Calculated properties

Formula, Case, Functional, Remark, Gibbs free energy increase at 25 °C between the two points that define the ωB97M-V barrier [kJ mol⁻¹]
aqueous cleavage of the Si-O bond of Si(OH)3-OSO2OH (a cluster model of SiO2 in sulfuric acid) by water (helped by NH3), "with 3 extra explicit water molecules and 1 M etchant, via an associative route", B3LYP-D4/C-PCM, this method missed its lab check, 48.2
the aqueous cleavage of the Hf-N bond of HfF3-NHHf(OH)3 (a cluster model of the oxidised surface of a nitride of Hf) by acid hydrolysis with H3O⁺, "3 further explicit waters, etchant at 1 mol/L, hydrolysis", B3LYP-D4/C-PCM, "this method missed its lab check; the metal has fewer neighbors than in many solids, so may react far more easily than its film; the metal may hold too few waters; ωB97M-V's barriers on metals are below measured ones; forms with a further bridge, which can be much lower, were left out", 61.5
the aqueous cleavage of the Hf-O bond of Hf(OH)F2-OHf(OH)3 (a cluster model of HfO2) by HF with H3O⁺, "3 further explicit waters, etchant at 1 mol/L, its parts already together, a path on which the metal first binds the new group", B3LYP-D4/C-PCM, "this method missed its lab check; the metal has fewer neighbors than in many solids, so may react far more easily than its film; the metal may hold too few waters; ωB97M-V's barriers on metals are below measured ones; forms with a further bridge, which can be much lower, were left out", 63.0
the aqueous cleavage of the Si-O bond of SiH2(OSiH3)-OSiH3 (a cluster model of hydrogen silsesquioxane) by F⁻, "3 further explicit waters, etchant at 1 mol/L, associative path", B3LYP-D4/C-PCM, "this method missed its lab check; rough, as its top isn't a saddle", 78.5
wet-etch reaction in which liquid water breaks the Si-Si bond of silicon modeled as a SiH₂(SiH₃)-SiH₃ cluster, "microsolvated by 2 additional waters, in pure water, direct adduct-free channel", B3LYP-D4/C-PCM, this method missed its lab check, 165.8
"aqueous Ta-O scission with H₂O₂ as the etching species (no O-O cleavage, TaO(OH)₂-OTaO(OH)₂ cluster for Ta₂O₅)", "plus 3 explicit H2O, etchant conc. 1 M, route beginning with attachment of the incoming group to the metal", B3LYP-D4/C-PCM, "this method missed its lab check; the metal has fewer neighbors than in many solids, so may react far more easily than its film; the metal may hold too few waters; ωB97M-V's barriers on metals are below measured ones; forms with a further bridge, which can be much lower, were left out", 69.8
aqueous cleavage of the Ge-Ge bond of Ge(OGeH3)2(GeH3)-GeH3 (a cluster model of germanium under its native oxide) by HF, "with 3 extra explicit water molecules and 1 M etchant, via an associative route", B3LYP-D4/C-PCM, "this method missed its lab check; rough, as its top isn't a saddle; ωB97M-V's barriers for Ge and SiGe are far above those from measured etch rates", 130.9
the aqueous oxidation of the Ge-Ge bond of GeH2(OH)-GeH3 (a cluster model of germanium) by H2O2 with NH3, "3 further explicit waters, etchant at 1 mol/L, its parts already together, one-step oxidation", B3LYP-D4/C-PCM, this method missed its lab check; ωB97M-V's barriers for Ge and SiGe are far above those from measured etch rates, 99.9
reaction in water in which HO₂⁻ retains its O–O bond while cleaving the Ga–O bond of a Ga(OH)₂(H₂O)-OGa(OH)₂(H₂O) cluster used to model Ga₂O₃, "plus 3 explicit H2O, etchant conc. 1 M, route beginning with attachment of the incoming group to the metal", B3LYP-D4/C-PCM, "this method missed its lab check; the metal has fewer neighbors than in many solids, so may react far more easily than its film; the metal may hold too few waters; ωB97M-V's barriers on metals are below measured ones; forms with a further bridge, which can be much lower, were left out", 37.6
the aqueous cleavage of the Si-O bond of Si(OSiH3)2(NH2)-OSiH3 (a cluster model of silicon oxynitride) by H3PO4, "3 further explicit waters, etchant at 1 mol/L, associative path", B3LYP-D4/C-PCM, "this method missed its lab check; probably overstates the barrier, as another protonated group would leave first; rough, as its top isn't a saddle", 39.5
rupture of the Si-N bond of SiH(OH)₂-NHSiH₃ (cluster model of silicon nitride) in aqueous solution by the anion HO₂⁻ with its O-O bond kept, "with 3 extra explicit water molecules and 1 M etchant, via an associative route", B3LYP-D4/C-PCM, this method missed its lab check; ωB97M-V's Si-N barriers are far below those from measured etch rates, 51.6
"Si-H scission by HF (aq., SiH(SiH₃)₂-H cluster for Si)", "with 2 extra explicit water molecules and 1 M etchant, via an associative route", B3LYP-D4/C-PCM, this method missed its lab check, 139.3
"aqueous-phase Ge–O bond scission in the cluster model Ge(GeH₃)(OH)₂–OGeH₃ of native GeOx, etchant OH⁻", "with 3 extra explicit water molecules and 1 M etchant, via an associative route", B3LYP-D4/C-PCM, this method missed its lab check, 38.1
the aqueous cleavage of the Si-N bond of Si(SiH3)(NH2)2-NHSiH3 (a cluster model of silicon-rich nitride) by HF with H3O⁺, "3 further explicit waters, etchant at 1 mol/L, its parts already together, associative path", B3LYP-D4/C-PCM, "this method missed its lab check; probably overstates the barrier, as another protonated group would leave first; ωB97M-V's Si-N barriers are far below those from measured etch rates", 51.5
HF₂⁻-induced rupture of the Si–Si bond in the model SiGe cluster SiF₃-Si(SiH₃)(GeH₃)₂ in water, "with 3 extra explicit water molecules and 1 M etchant, via an associative route", B3LYP-D4/C-PCM, this method missed its lab check; a lower path may exist, 55.8
oxidation of the Si-Si bond in the SiGe cluster model SiF₃-Si(SiH₃)(GeH₃)₂ by aqueous H₂O₂, multistep oxidation in 1 M etchant with 3 extra explicit solvent waters, B3LYP-D4/C-PCM, this method missed its lab check, 49.8
"the aqueous cleavage of the Si-O bond of Si-OH at a corner of the cube Si8O12, whose other corners bear H (a cluster model of SiO2) by acid hydrolysis with H3O⁺", "3 further explicit waters, etchant at 1 mol/L, associative path", B3LYP-D4/C-PCM, "this method missed its lab check; probably too high, as the hydronium must stay beside the bond", 92.1
"aqueous cleavage of the Si-C bond of SiH-CH2 at a corner of the cage Si4(CH2)6, whose other corners bear H (a cluster model of SiC) by water", associative reaction in pure water with 3 more waters included explicitly, B3LYP-D4/C-PCM, this method missed its lab check, 238.8
H₃PO₄-induced Hf–N bond rupture in the oxidized hafnium nitride surface model HfF₃-NHHf(OH)₃ under aqueous conditions, "plus 3 explicit H2O, etchant conc. 1 M, route beginning with attachment of the incoming group to the metal", B3LYP-D4/C-PCM, "this method missed its lab check; the metal has fewer neighbors than in many solids, so may react far more easily than its film; the metal may hold too few waters; ωB97M-V's barriers on metals are below measured ones; forms with a further bridge, which can be much lower, were left out", 63.9
H₃O⁺-mediated Si–O bond hydrolysis in Si(OH)F₂–OSiH₃ (SiO₂ cluster model) in aqueous solution, "with 4 extra explicit water molecules and 1 M etchant, via an associative route", B3LYP-D4/C-PCM, "this method missed its lab check; probably too high, as the hydronium must stay beside the bond", 65.1
the aqueous cleavage of the Mo-O bond of MoO2(OH)-OMoO2OH (a cluster model of MoO3) by H3PO4, "1 further explicit water, etchant at 1 mol/L, a path on which the metal first binds the new group", B3LYP-D4/C-PCM, "this method missed its lab check; the metal has fewer neighbors than in many solids, so may react far more easily than its film; the metal may hold too few waters; ωB97M-V's barriers on metals are below measured ones; forms with a further bridge, which can be much lower, were left out", 23.3
Si–Si bond of the Si cluster SiF₃–SiH₃ oxidized by aqueous CH3C(O)OOH in the presence of HF, "multi-step oxidation pathway, 3 extra explicit waters, 1 mol L⁻¹ pre-associated etchant", B3LYP-D4/C-PCM, this method missed its lab check, 30.1
aqueous cleavage of the Si-Si bond of SiH(OH)-SiH2 in the ring SiH(OH)(SiH2)5 (a cluster model of amorphous silicon) by F⁻, "with 3 extra explicit water molecules and 1 M etchant, via an associative route", B3LYP-D4/C-PCM, "this method missed its lab check; rough, as its top isn't a saddle", 72.8
Si-Si scission by HF₂⁻(aq) (Si model cluster: SiH₂(SiH₃)-SiH₃), "with 4 extra explicit water molecules and 1 M etchant, via an associative route", B3LYP-D4/C-PCM, this method missed its lab check, 120.3
Si–N bond cleavage in the silicon nitride cluster model Si(NHSiH₃)(NH₂)₂-NHSiH₃ by two HF molecules in aqueous solution, "1 M pre-complexed etchant, +3 explicit H2O, associative route", B3LYP-D4/C-PCM, "this method missed its lab check; probably overstates the barrier, as another protonated group would leave first; ωB97M-V's Si-N barriers are far below those from measured etch rates", 43.2
HCl-induced Hf–N bond rupture in the oxidized hafnium nitride surface model HfF₃-NHHf(OH)₃ under aqueous conditions, "1 M pre-complexed etchant, +3 explicit H2O, new metal-ligand bond forms first", B3LYP-D4/C-PCM, "this method missed its lab check; the metal has fewer neighbors than in many solids, so may react far more easily than its film; the metal may hold too few waters; ωB97M-V's barriers on metals are below measured ones; forms with a further bridge, which can be much lower, were left out", 58.8
"Si-Si bond breaking in SiH-Si by HF₂⁻/NH₄⁺ in water, corner site, ten-atom Si cage with H termination, (111)-face cluster model", "1 M pre-complexed etchant, +3 explicit H2O, associative route", B3LYP-D4/C-PCM, "this method missed its lab check; rough, as its top isn't a saddle", 145.1
the aqueous cleavage of the Si-Si bond of SiH(SiH3)(OH)-SiH3 (a cluster model of silicon) by water (helped by NH3), "3 further explicit waters, etchant at 1 mol/L, associative path", B3LYP-D4/C-PCM, this method missed its lab check, 66.0
H₃PO₄-induced Ge–N bond rupture in the oxidized germanium nitride surface model GeF₃-NH₂ under aqueous conditions, "with 3 extra explicit water molecules and 1 M etchant, via an associative route", B3LYP-D4/C-PCM, this method missed its lab check, 88.9
"breaking of the Si-O bond in a cluster model of SiGe, Si(GeH₃)₃-OH, on reaction with HF in the aqueous phase", "with 3 extra explicit water molecules and 1 M etchant, via an associative route", B3LYP-D4/C-PCM, this method missed its lab check, 70.4
rupture of the Si–N linkage upon H₂PO₄⁻ attack on Si(NH₂)(OH)₂–NHSiH₃ (a molecular model of silicon nitride) in aqueous media, "with 3 extra explicit water molecules and 1 M etchant, via an associative route", B3LYP-D4/C-PCM, "this method missed its lab check; probably overstates the barrier, as another protonated group would leave first; ωB97M-V's Si-N barriers are far below those from measured etch rates", 26.5
wet-etch scission of the Si-O bond in the silicon oxynitride cluster Si(NH₂)₂(OH)-OSiH₃ by HF plus HCl, "1 M pre-complexed etchant, +3 explicit H2O, associative route", B3LYP-D4/C-PCM, "this method missed its lab check; probably overstates the barrier, as another protonated group would leave first; another path, with a much lower barrier, may be taken instead", 41.4